Simulation summary

The reaction HfCl4 → HfCl3* + Cl* at a full inhibitor layer of aniline (bound by aniline → aniline*; 3.3 per nm²), less one molecule per cell, on a-HfO2 with 6.7 F/nm² (surface cell area 1.19 nm²) was studied in optB88-vdW//r²SCAN+rVV10 (remark: not checked against measurements; in the adsorbed product the ligand only bridges to the surface; one patch of a glass that a learned potential made; the slab has a lower form), where its reaction energy from the separated reactants to the adsorbed products equals -1.72 eV.
The reaction Ru(PhEt)(Et-chd) → Ru(PhEt)* + Et-chd (Ru(PhEt)(Et-chd) = (1-ethyl-1,4-cyclohexadiene)(ethylbenzene)ruthenium) on amorphous SiO2 surface with a Si-CH3 density of 4.1 nm⁻² (surface cell area 1.45 nm²) was studied in optB88-vdW//r²SCAN+rVV10 (remark: not checked against measurements; may include the release of crowding strain; one patch of a glass that a learned potential made; the slab may have a lower form), where its overall reaction energy, separated reactants to separated products equals 2.39 eV.
The reaction [C4H7O]* + Mo(CO)6 → [C4H7O]Mo(CO)5* + CO at a full inhibitor layer of butanal (bound by butanal → C4H7O* + ½ H2; 5.6 per nm²), less one molecule per cell, on pristine TiN(100) (surface cell area 1.78 nm²) was studied in optB88-vdW//r²SCAN+rVV10 (remark: not checked against measurements), where its reaction energy from the separated reactants to the adsorbed products equals 1.22 eV and its overall reaction energy, separated reactants to separated products equals 1.28 eV.
Within optB88-vdW//r²SCAN+rVV10, the reaction RuO4 → RuO3* + O* at a full inhibitor layer of butanoic acid (bound by nPrCOOH → C4H7O2* + ½ H2; 6.3 per nm²), less one molecule per cell, on clean Ru(0001) (surface cell area 1.57 nm²) (remark: not checked against measurements; the inhibitors move aside, over an unknown barrier) is found to have a reaction energy from the separated reactants to the adsorbed products of -4.41 eV.
Within optB88-vdW//r²SCAN+rVV10, the reaction HfI4 → HfI3* + I* at a full inhibitor layer of butylphosphonic acid (bound by BuPO3H2 → PC4H10O3* + ½ H2; 5.4 per nm²) on clean Cu(111) (surface cell area 1.48 nm²) (remark: not checked against measurements; a product has no bond to the surface, and might desorb; a surface atom is drawn up, over an unknown barrier; includes a rearrangement of the surface; the inhibitors move aside, over an unknown barrier) is found to have a reaction energy from the separated reactants to the adsorbed products of -0.79 eV.